Computed values

wurtzite GaN with Sc on 16.7% of the cation sites, with the dopants filling adjacent basal planes in turn, stress-free, Ga40Sc8N48 cell by HSE06 (remark: this method missed its lab check) => theoretical band gap E$_g$ (counting any defect levels) 3.37 eV
diamond cubic Si (Fd-3m), Ga on Si's site next to In on Si's site, in its lowest form at each charge by HSE06 => E(-/0) - E$_{VBM}$ 0.67 eV, pressure coefficient of the (0/-1) charge transition level with respect to the valence band edge -8 meV/GPa, ∂(E$_{CBM}$ − ε(0/-1))/∂P -10 meV/GPa
the gas-phase ion-pair formation e⁻ + SnF2(OH)2 → SnF2(OH)⁺ + OH⁻ + e⁻ by CCSD(T)//ωB97X-D3(BJ) (remark: not checked against measurements) => thermodynamic threshold energy at 0 K 11.38 eV
gas-phase reaction InMe2(tBu) → InHMe2 + Me2C=CH2 by CCSD(T)//PBE0-D3(BJ) (remark: not checked against measurements) => molar enthalpy of reaction, Δ_rH_m, at 298 K 73.2 kJ/mol
non-crystalline Hf$_2$Si$_2$O$_5$N$_2$, reaction Si-O + H2O → Si-OH + H-O of one molecule with one Si-O bond, one site selected for a low TS, d(Si–O) = 1.64 Å, neighbors: 3 O + 1 N (attacked Si), 1 Si + 2 Hf (leaving O), angles to the bond at O = 90°, 138° by r²SCAN+rVV10 (remark: a learned potential made the glass; other bonds change too) => ΔE$_{ZPE}$ (free gas + empty glass → pre-reactive complex) 0.13 eV
Nb-doped 2H-MoS$_2$ (P63/mmc, 12.5% of Mo sites substituted, 2.3×10²¹ cm⁻³), bulk layered host at its undoped r2SCAN+rVV10 lattice constants, regularly spaced neutral dopants, without spin-orbit effects by TASK on r²SCAN+rVV10 geometries (remark: the same calculation in HSE06 missed its lab check) => hole optical effective mass along c from the rigid bands of the pristine host at equal carrier density 1.17 mₑ, m*$_{opt}$ ⊥ c (rigid-band model of the undoped host at the same hole density) 0.853 mₑ
the gas-phase oxidative addition RhCp(CO) + HCl → RhHCpCl(CO) by ωB97X-D3(BJ) => Hirshfeld partial charge on Rh in the reaction product 0.33 e
gas-phase dissociation BMe2Br⁻ → BMe2⁻ + Br by ωB97M-V//ωB97X-D3(BJ) (remark: not checked against measurements; the ion is at best metastable) => dissociation energy at 0 K 4.20 eV
two-atom system of uncharged Fe and Sr in free space, most stable electronic state found by scalar-relativistic r²SCAN => energy of the HOMO with the atoms 0.6 Å apart -3.12 eV, energy of the HOMO with the atoms 0.7 Å apart -2.81 eV, energy of the HOMO with the atoms 0.8 Å apart -2.98 eV, energy of the HOMO with the atoms 0.9 Å apart -4.69 eV, energy of the HOMO with the atoms 1 Å apart -5.76 eV, energy of the HOMO with the atoms 1.1 Å apart -4.71 eV
interstitial O at the Σ3 (112)[1-10] symmetric tilt grain boundary in fluorite CoSi2, area per solute atom of 1.04 nm² by r²SCAN (remark: not checked against measurements; the fracture surfaces are metastable) => effect of solute on work of separation, per solute atom, Rice-Wang (positive = cohesion-enhancing, negative = embrittling), ground-state solute site on either fracture surface -1.42 eV, change in ideal work of separation per area, solute in its most stable free-surface site on either side -0.22 J/m^2, E$_{seg}$^FS (interstitial in bulk CoSi$_2$ → lowest-energy site on either fracture surface, negative = bound) -2.70 eV
first transition state in the aqueous cleavage of the Zr-O bond of Zr(OH)3-OSi(OH)3 (a cluster model of a silicate of Zr) by H3PO4, 3 further explicit waters, etchant at 1 mol/L, a path on which the metal first binds the new group; at this point: Zr-O forms by ωB97M-V/SMD//B3LYP-D4 => Wiberg bond index (WBI) for the Zr-O bond to the departing group 0.89, central Zr atomic charge (IAO) 1.83 e, IAO charge on the leaving O -0.91 e, Zr-O WBO (bond being formed) 0.06
CaF2-type PtGa$_2$ by RPBE + Boltzmann transport with electron-phonon scattering (remark: the same calculation in r2SCAN missed its lab check on Hall coefficients for a constant mean free path) => ordinary Hall coefficient for ω$_{cτ}$ ≪ 1 at 295 K (R$_H$ < 0 for electrons) 1.61 ×10⁻¹⁰ m³/C, 295 K carrier Hall mobility (phonon scattering only) 12 cm²/(V s)
SiCl$_4$ on the bare InP(110) surface, molecularly adsorbed at 0.68 per nm² by RPA+rSE@PBEsol//r²SCAN+rVV10 (remark: not checked against measurements; at best metastable, as a reacted form is lower in r2SCAN+rVV10) => adsorption energy, negative when adsorption is favourable -0.51 eV
clean cobalt (0001) surface, reaction MoO2Cl2 → MoOCl2* + O* at a full inhibitor layer of aniline (bound by aniline → C6H6N* + ½ H2; 2.0 per nm²), less one molecule per cell,, 1.47 nm² of surface per supercell by optB88-vdW//r²SCAN+rVV10 (remark: not checked against measurements; the inhibitors move aside, over an unknown barrier) => energy of the adsorbed products relative to the separated reactants -2.10 eV
InAs (indium monoarsenide), selenium replacing arsenic, net charge +1 e by HSE06 => Se self-force constant (same in all directions) 6.2 eV/Å²
vacancy on an outer site of N in free-standing monolayer MoSi2N4 by HSE06 (remark: such sites, shapes and spins missed their lab check) => total spin moment, charge state +1 0.0 μB, total spin moment, charge state 0 1 μB, total spin moment, charge state -1 0.0 μB
one Pd atom on free-standing graphene with a four-atom vacancy (one C plus its three nearest neighbours removed) whose 6 rim atoms each carry one H by HSE06+rVV10 on r²SCAN+rVV10 geometries (remark: the same calculation in r2SCAN+rVV10 missed its lab check) => E$_{sheet}$ + E$_{free}$ atom − E$_{sheet}$+atom at the most stable site 1.84 eV, penetration transition-state energy vs. free atom -1.30 eV, energy at the most stable site relative to an adatom on the pristine sheet -0.65 eV, energy difference between the penetration transition state and an adatom on the pristine sheet, positive if the transition state is higher -0.12 eV
CeO2 (Fm-3m), fluorite-type structure, in tension along [111], other stresses relaxed by GGA-PBEsol (remark: the same calculation in r2SCAN missed its lab check) => ideal tensile strength (ITS, first local maximum in true stress) 11.9 GPa
HF on the (101) surface of α-cristobalite SiO$_2$ carrying 4.9 OCH$_3$ groups per nm², molecularly adsorbed at 0.61 per nm² by CCSD(T)-corrected RPA+rSE//r²SCAN+rVV10 (remark: not checked against measurements) => adsorption energy, negative when adsorption is favourable -0.50 eV
monoclinic hafnium(IV) oxide (#14), molybdenum replacing hafnium, spin magnetic moments of 2 and 3 μB in charge states 0 and -1, respectively by DD-r²SCAN => E(-/0) - E$_{VBM}$ 4.27 eV, E$_{CBM}$ - E(-/0) 2.31 eV
InGaZnO$_4$ in a low-density amorphous state at 5.53 g/cm³, O atom (bonded to 1 Ga and 3 Zn; 3.64 Å from the defect) at an O vacancy (charge 0; the missing O was bonded to 1 Ga and 2 Zn; nearest metals Zn at 1.7 Å, Ga at 1.9 Å, Zn at 2.5 Å, Zn at 3.3 Å and Ga at 3.8 Å) by HSE06 on r²SCAN geometries (remark: such values missed their lab check; a learned potential made the glass; it may ionize in a larger cell) => ¹⁷O quadrupolar coupling constant C_Q 2.17 MHz
gaseous MoOF2⁻, doublet, anion of: difluorooxomolybdenum by PBE0-D3(BJ)//ωB97X-D3(BJ) => quartet–doublet electronic energy gap (E$_Q$ − E$_D$) 0.24 eV
GaN (gallium mononitride) (#186), ordered alloy with In substituting for 1 of 6 Ga atoms, wurtzite phase, neutral Ga$_5$InN$_6$ cell with P31m symmetry, under uniaxial tensile stress in the [0001] direction by GGA-PBEsol => true stress σ at a tensile strain of 1% 3.06 GPa, true stress σ at a tensile strain of 2.5% 7.68 GPa, true stress σ at a tensile strain of 5% 15.0 GPa, true stress σ at a tensile strain of 7.5% 21.7 GPa, true stress σ at a tensile strain of 10% 27.0 GPa, true stress σ at a tensile strain of 12.5% 30.1 GPa
In-Ga-Zn oxide (amorphous, 1:1:4 metal atomic ratio), Zn atom (bonded to 4 O at 1.97 to 2.07 Å), quenched structure 2, no defects by HSE06 on r²SCAN geometries (remark: such values missed their lab check; a learned potential made the glass; the sign means little, as η is near 1) => electric quadrupole interaction constant C_Q(⁶⁷Zn) 16.6 MHz